Relaxed structures from a DFT study of the etch step *Sr + *OH + HCl(g) → *Sr-Cl + H2O(g) (HCl turning OH into H2O, with its Cl going to Sr; once the site has reacted with 1 HCl) on bare tetragonal SrTiO3(001), SrO-ended

They can include metastable forms and reference structures, such as a clean host or a free molecule. Learned potentials proposed many of the starting structures, and made any amorphous part.

A slab (Cl2O55Sr24Ti16), relaxed in r2SCAN+rVV10 with the first 40 atoms held:
97
Lattice="11.0046 0 0 0 11.0046 0 0 0 25" pbc="T T F"
O 5.495 0.001 6
O 10.998 0.001 6
O 2.754 2.752 6
O 8.257 2.752 6
O 5.495 5.503 6
O 10.998 5.503 6
O 2.754 8.255 6
O 8.257 8.255 6
Sr 2.751 0.003 6.193
Sr 8.253 0.003 6.193
Sr 5.499 2.754 6.193
Sr 11.001 2.754 6.193
Sr 2.751 5.505 6.193
Sr 8.253 5.505 6.193
Sr 5.499 8.256 6.193
Sr 11.001 8.256 6.193
Ti 5.501 0.002 7.918
Ti 11.003 0.002 7.918
Ti 2.749 2.753 7.918
Ti 8.252 2.753 7.918
Ti 5.501 5.505 7.918
Ti 11.003 5.505 7.918
Ti 2.749 8.256 7.918
Ti 8.252 8.256 7.918
O 4.061 1.313 7.957
O 9.564 1.313 7.957
O 1.31 1.441 7.95
O 6.812 1.441 7.95
O 4.188 4.064 7.957
O 9.69 4.064 7.957
O 1.437 4.192 7.951
O 6.939 4.192 7.951
O 4.061 6.816 7.957
O 9.564 6.816 7.957
O 1.31 6.943 7.95
O 6.812 6.943 7.95
O 4.188 9.567 7.957
O 9.69 9.567 7.957
O 1.437 9.694 7.951
O 6.939 9.694 7.951
Sr 2.825 0.003 9.927
Sr 8.176 0 9.918
O 2.682 2.738 9.923
O 8.286 2.703 9.921
Sr 5.51 2.765 9.93
Sr 11.002 2.834 9.948
O 0.039 5.488 9.91
Sr 2.755 5.507 9.948
O 5.505 5.497 9.895
Sr 8.238 5.495 9.933
Sr 0.013 8.183 9.918
Sr 5.498 8.246 9.929
O 2.683 8.292 9.931
O 8.263 8.325 9.911
O 5.528 10.982 9.898
O 0.003 11.001 9.958
Ti 0.002 0.008 11.751
O 4.21 1.425 11.782
O 9.555 4.188 11.831
O 6.938 6.824 11.839
O 4.195 6.957 11.823
O 9.69 6.979 11.774
Ti 5.494 0.006 11.9
O 6.956 1.308 11.878
O 6.812 4.064 11.855
O 4.051 4.198 11.857
Ti 5.479 5.491 11.904
Ti 10.991 5.505 11.936
O 1.431 6.815 11.938
Ti 8.248 8.242 11.919
O 6.822 9.577 11.886
O 4.06 9.7 11.869
O 1.421 1.265 12.014
Ti 2.745 2.742 11.961
Ti 8.276 2.755 11.959
O 1.298 4.059 12.016
Ti 2.748 8.236 11.977
O 9.593 9.74 12.033
O 9.738 1.415 12.058
O 1.271 9.595 12.068
Sr 5.506 8.22 13.647
Sr 2.877 0.01 13.71
Sr 5.507 2.752 13.659
Sr 8.199 5.506 13.668
Sr 10.941 8.132 13.707
Sr 8.135 11.001 13.68
O 5.497 0.023 13.821
O 2.956 2.63 13.778
O 8.202 2.817 13.839
Sr 2.791 5.468 13.837
O 5.493 5.528 13.804
O 10.762 5.601 13.769
O 2.865 8.213 13.843
O 8.226 8.188 13.818
Sr 0.025 2.968 13.919
Cl 10.989 10.994 14.846
Cl 1.465 4.289 16.128
